Calculated properties

compound	system	functional	remark	quadrupole coupling C_Q of ¹⁷O [MHz]
low-density amorphous InGaZnO<sub>4</sub> (5.53 g/cm³)	O atom (bonded to 2 In, 1 Ga and 1 Zn; 3.91 Å from the defect) at interstitial H (charge +1; as a hydroxyl; nearest metals Zn at 2.3 Å, Zn at 2.4 Å, In at 2.5 Å, Ga at 2.7 Å and Ga at 3.4 Å)	HSE06 on r2SCAN geometries	such values missed their lab check; a learned potential made the glass	3.58